According to r²SCAN, BeZnSi2As4 (I-4) has an enthalpy of formation of -0.28 eV/atom.
At the r²SCAN level, Ga2Au3Pt (Cmc21, No. 36) shows an enthalpy of formation of -0.26 eV/atom.
Experiment gives AlAsO4 (P3121) a formation enthalpy of -1431.1 kJ/mol (298.15 K). At the r2SCAN0 level, AlAsO4 (P3121, No. 152) shows an enthalpy of formation of -2.23 eV/atom.
At the r²SCAN level, delta-V2LiO5 shows an enthalpy of formation of -2.56 eV/atom.
At the r2SCAN+rVV10 level, CdCaO2 (P4/mmm, No. 123) shows an enthalpy of formation of -2.31 eV/atom.
At the r²SCAN level, Co9Si4 (I4/mcm, No. 140) shows an enthalpy of formation of -0.02 eV/atom.
According to r²SCAN, Nb2CeN4 (Cmcm, No. 63) has an enthalpy of formation of -1.42 eV/atom.
At the r²SCAN level, CoTi2Zr (P4/mmm, No. 123) shows an enthalpy of formation of -0.14 eV/atom.
According to r²SCAN, Al2Pd13 (P-1, No. 2) has an enthalpy of formation of -0.35 eV/atom.
According to r2SCAN+rVV10, BiAu2Sr2 (Cmmm, No. 65) has an enthalpy of formation of -0.87 eV/atom.
According to r²SCAN, Fe15Ti16Mg (Fm-3m, No. 225) has an enthalpy of formation of -0.17 eV/atom.
At the r²SCAN level, NdRh6Sb4 (P-6m2) shows an enthalpy of formation of -0.64 eV/atom.
At the r2SCAN+U level, CrSbF10 (P21/c) shows an enthalpy of formation of -2.38 eV/atom.
According to r²SCAN, Pd8Fe3 (C2/m, No. 12) has an enthalpy of formation of -0.15 eV/atom.
According to r²SCAN, Zn11BeTi24O60 (Imm2) has an enthalpy of formation of -2.81 eV/atom.
At the HSE06+D3 level, ScLaSe3 (Pnma, No. 62) shows an enthalpy of formation of -2.21 eV/atom.
Measurements on Li2O (fluorite type, Fm-3m) find a formation enthalpy of -142.4 kcal/mol (298 K). According to r²SCAN, anticotunnite Li2O has an enthalpy of formation of -1.89 eV/atom.
According to r²SCAN, Y2Mo2O7 (Fd-3m) has an enthalpy of formation of -2.90 eV/atom.
According to r²SCAN, Ni14Pd2Si16B (P1) (no spin) has an enthalpy of formation of -0.39 eV/atom.
At the r²SCAN level, SnGa2S (I-42d, No. 122) shows an enthalpy of formation of -0.28 eV/atom.
According to r2SCAN+rVV10, Zn4TeSe3 (I-42m, No. 121) has an enthalpy of formation of -0.74 eV/atom.
According to r2SCANh, stannite HgCu2GeTe4 (I-42m, No. 121) has an enthalpy of formation of -0.19 eV/atom.
According to r2SCAN+rVV10, CON6 (Pnma, No. 62) has an enthalpy of formation of 0.31 eV/atom.
According to HSE06, CdMgGe2N4 (Pc, No. 7) has an enthalpy of formation of -0.31 eV/atom.
According to r²SCAN, InPt3Mg2 (Cmmm, No. 65) has an enthalpy of formation of -0.81 eV/atom.
According to r²SCAN, CoVZr (Amm2, No. 38) has an enthalpy of formation of -0.15 eV/atom.
According to r²SCAN, RuFe (Pm-3m, No. 221) has an enthalpy of formation of 0.05 eV/atom.
At the r2SCAN+U level, CaZnC2O6 (R-3, No. 148) shows an enthalpy of formation of -2.09 eV/atom.
According to r2SCAN+rVV10, ScBr (R-3m, No. 166) has an enthalpy of formation of -1.33 eV/atom.
At the r2SCAN+rVV10 level, Au5Pb (F-43m) shows an enthalpy of formation of 0.08 eV/atom.
At the r2SCAN+rVV10 level, Ti7MoS24 (Cm) shows an enthalpy of formation of -1.09 eV/atom.
At the r²SCAN level, NaGaSiO4 (Pna21) shows an enthalpy of formation of -2.50 eV/atom.